Calculated properties

GeBi2Te4, 2D sheet by DFT (r2SCAN) → electron affinity 4.14 eV
SnZnSe2, 2D sheet by HSE06@PBE (remark: doubtful) → electron affinity 3.58 eV
CdF2, 2D sheet by DFT-PBEsol → electron affinity 4.94 eV
WSSe, 2D sheet, in-plane strain: -1%, biaxial by HSE06@PBE → electron affinity 3.23 eV
WMoO4, 2D sheet by DFT-PBE → electron affinity 5.42 eV
SnSe2, sheet, +6% biaxial strain in its plane by DFT (r2SCAN) → electron affinity 5.51 eV
BiSbSe2Te, 2D sheet, in-plane strain: +3%, biaxial by DFT-PBE → electron affinity 5.17 eV
ZrS2, sheet by hybrid DFT (HSE06) → electron affinity 5.02 eV
TlGaSeTe, 2D sheet by DFT-PBE (remark: doubtful) → electron affinity 4.08 eV
MoSSe, 2D sheet by revPBE (remark: doubtful) → electron affinity 3.70 eV
CrFeBr6, 2D sheet by DFT-PBEsol → electron affinity 5.90 eV
WTe2, 2D sheet, -0.8% in-plane uniaxial strain perpendicular to the shortest lattice vector by DFT-PBE → electron affinity 3.66 eV
SnGeBi4Se8, 2D sheet, in-plane strain: +0.5%, biaxial by DFT (r2SCAN) (remark: doubtful) → electron affinity 5.81 eV
As, sheet, +2% uniaxial strain in its plane, at right angles to a shortest lattice vector by DFT (LDA) → electron affinity 4.10 eV
AlCl3, 2D sheet, in-plane strain: +3%, biaxial by DFT (r2SCAN) → electron affinity 2.19 eV
SnSSe, 2D sheet by HSE06@PBE (remark: doubtful) → electron affinity 4.82 eV